{"formula": "rhombohedral SrHfO3", "sg": "R-3, no. 148", "xc": "r²SCAN", "average atomic basin volume of strontium from Bader analysis [Å3]": 16.9, "average atomic basin volume of hafnium from Bader analysis [Å3]": 10.3, "average atomic basin volume of oxygen from Bader analysis [Å3]": 15.6}